First-principles data

crystal & symmetry & system & method & result \\
\hline
Pt3P2 & #115 & at the lattice parameters of Rh3P2 & r²SCAN+SOC & density of states within about 0.2 eV of the Fermi energy 0.421 states/eV per atom \\
BaAu4ZnIn & I-4m2 & - & DFT (LDA) & density of states within about 0.2 eV of the Fermi energy 0.366 states/eV per atom \\
InScCu2O2Te2 & #99 & at 5 GPa & DFT (LDA) & density of states within about 0.2 eV of the Fermi energy 0.223 states/eV per atom \\
Cr4Pd & #69 & - & HSE03 & density of states within about 0.2 eV of the Fermi energy 0.735 states/eV per atom \\
YMoSn & #129 & - & DFT-PBEsol & density of states within about 0.2 eV of the Fermi energy 0.983 states/eV per atom \\
ScRhAu2 & #123 & ε_[110] = +3%, uniaxial & AM05 & density of states within about 0.2 eV of the Fermi energy 0.131 states/eV per atom; strain energy 6.132 meV per atom; uniaxial stress (tension positive) 3.901 GPa \\
ZnGa3 & #139 & - & HSE12 & density of states within about 0.2 eV of the Fermi energy 0.311 states/eV per atom; average band velocity magnitude at EF 16.89 10⁵ m/s \\
MgCu & #123 & at the lattice parameters of MgNi & r²SCAN-L & density of states within about 0.2 eV of the Fermi energy 0.277 states/eV per atom; average band velocity magnitude at EF 11.63 10⁵ m/s \\
Hf2CCd & R3m & - & vdW-DF3-opt1 & density of states within about 0.2 eV of the Fermi energy 0.566 states/eV per atom; average band velocity magnitude at EF 3.482 10⁵ m/s \\
Ti3Nb2Pd & #123 & - & BEEF-vdW & density of states within about 0.2 eV of the Fermi energy 1.357 states/eV per atom \\
BaPd2Sn & #166 & at the lattice parameters of BaRh2Sn & r²SCAN+D3(BJ)-ATM & density of states within about 0.2 eV of the Fermi energy 0.572 states/eV per atom; average band velocity magnitude at EF 6.202 10⁵ m/s \\
InAlPSb & R3m & -1.2% biaxial strain in the (0001) plane & SCAN & density of states within about 0.2 eV of the Fermi energy 0.057 states/eV per atom \\
VRuCo2 & #123 & - & LDA (VWN) & density of states within about 0.2 eV of the Fermi energy 1.004 states/eV per atom; average band velocity magnitude at EF 3.279 10⁵ m/s \\
La2Ir3Ge & #166 & - & hybrid DFT (HSE06) & density of states within about 0.2 eV of the Fermi energy 0.478 states/eV per atom \\
HfTaCu & P4/mmm & - & r²SCAN+rVV10 & density of states within about 0.2 eV of the Fermi energy 0.889 states/eV per atom \\
Nb2WRuC4 & P3m1 & - & DFT-PBEsol & density of states within about 0.2 eV of the Fermi energy 0.436 states/eV per atom; polycrystalline shear modulus in the Voigt-Reuss-Hill approximation 170.5 GPa; Young's modulus (Voigt–Reuss–Hill average) 436.0 GPa; C11 530.3 GPa; C12 223.1 GPa; C13 174.2 GPa \\
TiRuCoGa & #216 & at 4 GPa & DFT-PBEsol & density of states within about 0.2 eV of the Fermi energy 0.133 states/eV per atom \\
Y4FeRuNi2 & I4/mmm & - & r²SCAN+rVV10 & density of states within about 0.2 eV of the Fermi energy 0.392 states/eV per atom \\
Sn2AsS & #166 & - & DFT-PBEsol & density of states within about 0.2 eV of the Fermi energy 0.525 states/eV per atom \\
B2 VRu & Pm-3m & -2% biaxial strain in the (111) plane & DFT (LDA) & density of states within about 0.2 eV of the Fermi energy 1.593 states/eV per atom; average band velocity magnitude at EF 3.057 10⁵ m/s \\
ScPtPdZn & #119 & - & SCAN+rVV10 & density of states within about 0.2 eV of the Fermi energy 0.302 states/eV per atom; average band velocity magnitude at EF 6.912 10⁵ m/s \\
Ru2Cu2Zn3Cd & Fmmm & - & DFT-PBEsol & density of states within about 0.2 eV of the Fermi energy 0.421 states/eV per atom \\
NbSi2C3 & #119 & - & optB88-vdW & density of states within about 0.2 eV of the Fermi energy 0.551 states/eV per atom \\
TaTiSi2As2 & #99 & - & HISS & density of states within about 0.2 eV of the Fermi energy 0.221 states/eV per atom \\
AuB & I4/mmm & - & BEEF-vdW & density of states within about 0.2 eV of the Fermi energy 0.273 states/eV per atom; average band velocity magnitude at EF 9.822 10⁵ m/s; direction-averaged Drude plasma frequency 6.958 eV; ħω_p,ab 7.835 eV; ωp ∥ c 4.741 eV; bulk resistivity × MFP, directional mean 10.24 10⁻¹⁶ Ω m² \\
Co4Ti3Fe & #229 & at the lattice parameters of Co4Mn3Fe & DFT (LDA) & density of states within about 0.2 eV of the Fermi energy 1.277 states/eV per atom; degree of spin polarisation around EF -57.43 %; maximum site-projected spin moment 2.004 μB \\
Ba2PtCuN & #123 & - & hybrid DFT (HSE06) & density of states within about 0.2 eV of the Fermi energy 0.273 states/eV per atom \\
TiP & P-6m2 & - & HISS & density of states within about 0.2 eV of the Fermi energy 0.162 states/eV per atom; degree of spin polarisation around EF 28.20 %; maximum site-projected spin moment 0.708 μB \\
Sn4CdTe5 & #87 & - & MVS & density of states within about 0.2 eV of the Fermi energy 0.083 states/eV per atom \\
Hf2WAl3 & #166 & ε_[0001] = +3%, uniaxial & LDA (VWN) & density of states within about 0.2 eV of the Fermi energy 0.679 states/eV per atom \\
Na2HgTe2 & #11 & - & AM05 & density of states within about 0.2 eV of the Fermi energy 0.286 states/eV per atom \\
Mg2Y3Sn & P-3m1 & - & hybrid DFT (HSE06) & density of states within about 0.2 eV of the Fermi energy 0.470 states/eV per atom; polycrystalline shear modulus in the Voigt-Reuss-Hill approximation 32.87 GPa; Young's modulus (Voigt–Reuss–Hill average) 81.47 GPa; C11 113.2 GPa; C12 29.55 GPa; C13 14.62 GPa \\